Computed values

1. tetragonal Fe$_{4}$MoGe$_{4}$ [I4/m]: r²SCAN V/N 15 Å³/atom
2. cubic Co$_{8}$N [Fm$\bar{3}$m]: r²SCAN V/N 10 Å³/atom
3. CsLi2TlTiO4 [Ima2]: r2SCAN+rVV10 V/N 16 Å³/atom
4. orthorhombic Al$_{7}$Ru$_{8}$Ta$_{3}$ [Cmmm]: r²SCAN V/N 14 Å³/atom